Compound & Symmetry & System & Method & Remark & Result & expt. \\
\hline
CrRu₅ & Cm, no. 8 & (010) slab, 6.7 Å thick & DFT-PBEsol & doubtful & density of states within about 0.2 eV of the Fermi level 1.335 states/eV per atom; spin polarisation near the Fermi level 7.87 %; largest spin moment on one atom 1.512 μB & - \\
TaNb₂MoCo₁₂ & I4mm, no. 107 & - & DFT-PBEsol & - & density of states within about 0.4 eV of the Fermi level 0.986 states/eV per atom & - \\
LaCu2 & I41/amd & (110) surface, 12.7 Å film & DFT-HSE06 & - & density of states within about 0.2 eV of the Fermi level 0.561 states/eV per atom & - \\
Y6GaSn2 & P-62m & - & OFR2 & doubtful: it includes the strain energy of another functional's geometry & formation energy -0.6 eV per atom & - \\
La₂AuAl₇ & P4mm, no. 99 & neutral La vacancy (next to 16 Al), 40-atom simulation cell & DFT-r2SCAN & - & density of states within about 0.4 eV of the Fermi level 0.301 states/eV per atom & - \\
HfTiInN & P3̄m1, no. 164 & - & DFT-PBEsol & - & elastic constant C33 269.4 GPa; elastic constant C44 99.81 GPa; Poisson's ratio (Hill average) 0.233; longitudinal speed of sound in a polycrystal 5.424 km/s; transverse speed of sound in a polycrystal 3.201 km/s; elastic Debye temperature 425.6 K & - \\
Ag₄TiSiTe₆ & Cm, no. 8 & - & SevenNet-0 (machine-learned potential) & - & volume 32 Å³ per atom & - \\
Al₂BP₃ & Cm, no. 8 & neutral Al antisite on the P site (site 2 of 6), 72-atom supercell, referenced to the pure elements & DFT-r2SCAN & - & formation energy 2.9 eV & - \\
HgZn₂Te₃ & I4̄m2, no. 119 & - & Stillinger-Weber (force field) & - & lowest optical phonon at the zone centre (negative if imaginary) 51.44 cm⁻¹ & - \\
MgHf₄S₈ & C2/m, no. 12 & Br dopant on a S site (site 2 of 3), 1 out of 16 & DFT-r2SCAN & - & density of states within about 0.4 eV of the Fermi level 0.348 states/eV per atom & - \\
SrLaAgSe₃ & P2₁/m, no. 11 & (100) slab, 15.3 Å thick & WC & doubtful: it includes the strain energy of another functional's geometry & surface energy 0.8 J/m² & - \\
BaMg₂As₂ & I4/mmm, no. 139 & (100) slab, 4.3 Å thick & TASK & - & calculated smallest direct gap 2.590 eV & - \\
Ti₂HfCN₂ & P3̄m1, no. 164 & P dopant on a N site (site 3 of 3), 1 out of 16 & DFT-HSE06 & - & substitution energy 4.2 eV & - \\
Cu₂SiSe₄ & I4̄2m, no. 121 & (101) slab, 9.5 Å thick & DFT-HSE06 & - & density of states within about 0.2 eV of the Fermi level 0.405 states/eV per atom & - \\
RbAgInCl₆ & C2, no. 5 & - & DFT-PBEsol & - & bulk modulus 15 GPa & - \\
Nb₃B₂ & P4/mbm, no. 127 & (101) slab, 4.3 Å thick & DFT-HSE06 & - & work function 3.7 eV & Nb3B2 (P4/mbm): work function 3.37 eV (298 K) \\
RbLiHgF6 & P312 & neutral Li interstitial, 27-atom cell & optB88-vdW & - & density of states within about 0.4 eV of the Fermi level 0.445 states/eV per atom & - \\
Au4Cu & I4/mmm & (101) surface, 5.7 Å film & DFT-r2SCAN & - & work function 5.0 eV & - \\
Pt3SeS3Te2 & P3m1 & - & rVV10 & - & density of states within about 0.4 eV of the Fermi level 0.362 states/eV per atom & - \\
Zr₃GeS₂Se₆ & P1, no. 1 & - & rev-vdW-DF2 & - & mean distance from Ge to its 6 nearest neighbours 2.602 Å & - \\
Mg₂Zr₂Zn & I4/mmm, no. 139 & - & DFT-HSE06 & doubtful: it includes the strain energy of another functional's geometry & formation energy -0.1 eV per atom & - \\
Si₇C₃ & Cm, no. 8 & Sb dopant on a Si site (site 4 of 7), 1 out of 21 & SG4 & - & substitution energy 1.7 eV & - \\
ordered CuAlTe₀.₅Se₀.₅S & P1, no. 1 & - & r2SCAN-L & doubtful: it includes the strain energy of another functional's geometry & formation energy -0.7 eV per atom & - \\
ScInTe3 & Cmc21 & sheet, 2 layers & DFT-HSE06 & - & calculated band gap 1.2 eV & - \\
Sc₄AgAl₃ & Pmmm, no. 47 & neutral Al antisite on the Sc site (next to 4 Ag and 4 Al), 32-atom supercell, referenced to the pure elements & DFT-r2SCAN & - & formation energy 0.7 eV & - \\
Co₃Pd & P4/mmm, no. 123 & Ir dopant on a Pd site, 1 out of 8 & PET-OMat-S (machine-learned potential) & - & substitution energy 0.2 eV & - \\
ordered Si₀.₅Ge₀.₂₅Sn₀.₂₅ & P2/m, no. 10 & - & DFT-PBEsol & - & volume 24 Å³ per atom & - \\
Zr₃PdZn₈ & Cm, no. 8 & neutral Zr vacancy (next to 3 Pd, 12 Zn and 1 Zr), 36-atom supercell, referenced to the pure elements & DFT-r2SCAN & - & formation energy 2.5 eV & - \\
La₃AgAl₃Ge₂ & P31m, no. 157 & neutral Ag antisite on the Al site, 27-atom simulation cell & DFT-HSE06 & - & density of states within about 0.4 eV of the Fermi level 0.373 states/eV per atom & - \\
Sr₂TiO₃F₂ & P4/nmm, no. 129 & (100) slab, 9.4 Å thick & SevenNet-l3i5 (machine-learned potential) & - & surface energy 0.6 J/m² & - \\
K₄CdBr₆ & R3̄c, no. 167 & neutral Cd vacancy, 44-atom supercell, referenced to the pure elements & r2SCAN+D3(BJ)-ATM & doubtful: it includes the strain energy of another functional's geometry & formation energy 5.4 eV & - \\
MnPtSe₄ & C2/m, no. 12 & Cr dopant on a Mn site, 1 out of 6 & vdW-DF2 & not the ground state & substitution energy -0.1 eV & - \\